First-principles data

compound  system  functional  remark  +1/0 trap level above the valence band edge of amorphous Al2O3 [eV]  conduction band minimum of amorphous Al2O3 minus the (+1/0) charge transition level [eV]  +1/0 trap level above the valence band edge of amorphous SiO2 [eV]  conduction band minimum of amorphous SiO2 minus the (+1/0) charge transition level [eV]
oxygen interstitial close to the amorphous Al2O3/amorphous SiO2 interface  0.9 Å into the amorphous Al2O3 from interface 2, bonded to 4 Al at charge +2, bonded to 4 Al at charge -2  HSE06 hybrid DFT  one site in one model; a metastable level; the glass itself may hold the carrier; the defect moves or rebonds away from this site; not converged with the cell's size; this method missed its lab check  0.22  5.22  0.71  6.77